Q: What does r2SCAN+rVV10 give for monoclinic In3BiTe6 (P21/m, no. 11)?
A: The ΔE vs. competing phases is 21 meV/atom.

Task: estimate the r2SCAN+U result for triclinic Ti9Fe21O40 (P1, no. 1).
Answer: ΔE vs. competing phases 15 meV/atom

Task: estimate the DFT-r2SCAN result for cubic GaZn3Ni8Co4 (Pm-3m, no. 221).
Answer: ΔE vs. competing phases 88 meV/atom and DOS at the Fermi level 0.57 per eV per atom

Task: estimate the DFT-r2SCAN result for Mn2ZnAs2 (P42/nmc).
Answer: ΔE vs. competing phases 5 meV/atom